{"formula": "orthorhombic Sc2PtNiZn4", "sg": "Amm2", "xc": "HSE", "DOS within ~0.4 eV of EF [states/eV per atom]": 0.390}
{"formula": "monoclinic Si11C3", "sg": "Cm", "case": "Sb_Si center (site 7 of 11), substituted fraction x = 1/33", "xc": "GFN1-xTB (tight binding)", "DOS within ~0.4 eV of EF [states/eV per atom]": 0.138}
{"formula": "InGa5N5As", "sg": "Cm", "case": "Zn substituting for Ga (site 2 of 5), 1 in 15", "xc": "GGA-PBEsol", "DOS within ~0.4 eV of EF [states/eV per atom]": 0.032}
{"formula": "orthorhombic CaYRh4Ge4", "sg": "Cmmm", "case": "Co_Rh center, substituted fraction x = 1/12", "xc": "BEEF-vdW", "DOS within ~0.4 eV of EF [states/eV per atom]": 0.501}